compound, space group, case, functional, electron affinity [eV]
Mg4MnSTe4(100) surface, "I-4, no. 82", 4.9-Å-thick slab, HISS, 3.92
AlCuSTe(010) surface, "Cc, no. 9", 7.9-Å-thick slab, N12, 3.40
AlGa2N3(110) surface, "C2221, no. 20", 12.7-Å-thick slab, HSE06, 5.26
NiO4Ta(100) surface, "I41md, no. 109", 9.8-Å-thick slab, r2SCAN+rVV10, 7.12
strontium metavanadate(110) surface, "C2/m, no. 12", 6.7-Å-thick slab, LDA, 4.10
CuC4N2H4Cl2, -, "Hg_{Cu} in a sheet, site fraction 1/4", r2SCAN+D3(BJ)-ATM, 4.82
Hg2MgTe3(010) surface, "Cc, no. 9", 20.6-Å-thick slab, PBEsol, 4.42
MgSe4TeZn4(010) surface, "Cm, no. 8", 8.2-Å-thick slab, HSE06, 3.32
Ge2Si3(110) surface, "C2/c, no. 15", H-terminated 9.4 Å slab, HSE06, 3.15
NaLiO2, P63/mmc, "(11-20) surface, 4.9 Å film", r2SCAN, 1.55
BCaN3Sr2(110) surface, "P4/mmm, no. 123", 10.4-Å-thick slab, HISS, 1.22
zinc molybdate, -, nanosheet, r2SCAN, 4.60